Computed values

Lu2Fe9Ga [P-6m2] by r2SCAN → self-consistent anisotropy field in r2SCAN -3.2 T, self-consistent magnetic hardness κ in r2SCAN 0.00, self-consistent bound on the energy product in r2SCAN 0 kJ/m³, magnetisation μ0M in r2SCAN 1.41 T